Computed values

Calculations on LuAuGe [P63mc] (+0.75% uniaxial strain along [11-20]) with PET-OMat-S (machine-learned potential) yield an energy relative to the unstrained cell of 0.345 meV/atom and a uniaxial stress, positive in tension of 0.736 GPa.

With MACE-MPA-0 (machine-learned potential), we obtain for B2 AlRu (-2.4% biaxial strain parallel to (001)) an energy relative to the unstrained cell of 20.14 meV/atom and a mean in-plane stress, positive in tension of -9.898 GPa.

Calculations on the lithium niobium bismuth oxide Li₂NbBiO₆ [No. 146] (ε = +2% along [0001], all other strain components zero) with MACE-MPA-0 (machine-learned potential) yield an energy relative to the unstrained cell of 1.837 meV/atom and a uniaxial stress, positive in tension of 2.322 GPa.

With CHGNet 0.3.0 (machine-learned potential), we obtain for Na2Be2O3 [P21/c] (+3.38% shear strain between [001] and [010]) an energy relative to the unstrained cell of 2.371 meV/atom and a shear stress of 2.467 GPa.

With DFT-LDA, we obtain for the sodium platinum oxide Na₂PtO₂ [No. 71] (biaxially strained by +2.4% in the (001) plane, cell otherwise fixed) an energy relative to the unstrained cell of 10.55 meV/atom and a mean in-plane stress, positive in tension of 5.227 GPa.

With MACE-MPA-0 (machine-learned potential), we obtain for the indium scandium oxide InScO₃ [No. 156] (+1.2% biaxial strain parallel to (112̄0)) an energy relative to the unstrained cell of 2.001 meV/atom and a mean in-plane stress, positive in tension of 2.182 GPa.

With rev-vdW-DF2, we obtain for HfSSe [No. 10] (-3% biaxial strain parallel to (100)) an energy relative to the unstrained cell of 22.19 meV/atom and a mean in-plane stress, positive in tension of -5.269 GPa.

With MACE-MPA-0 (machine-learned potential), we obtain for Ag₃In₄Sn intermetallic [No. 6] (+1% [001] uniaxial strain) an energy relative to the unstrained cell of 0.133 meV/atom and a uniaxial stress, positive in tension of 0.183 GPa.

With EAM (force field), we obtain for Fe₂PtNi intermetallic [No. 47] (biaxially strained by +3% in the (001) plane, cell otherwise fixed) an energy relative to the unstrained cell of 22.98 meV/atom and a mean in-plane stress, positive in tension of 9.652 GPa.

With MACE-MPA-0 (machine-learned potential), we obtain for a nanosheet of Sb₂SeTe₂ (uniaxially strained by +0.5% along a shortest lattice vector) an energy relative to the unstrained cell of 0.099 meV/atom and a uniaxial stress, positive in tension of 0.201 N/m.

Calculations on NiPtGeSi [No. 11] (shear strain of +4.5% between the [001] and [010] directions) with SevenNet-l3i5 (machine-learned potential) yield an energy relative to the unstrained cell of 1.719 meV/atom and a shear stress of 0.865 GPa.

Calculations on NaLiClBr [No. 160] (+1.5% biaxial strain parallel to (0001)) with DFT (PBE) yield an energy relative to the unstrained cell of 1.447 meV/atom and a mean in-plane stress, positive in tension of 0.684 GPa.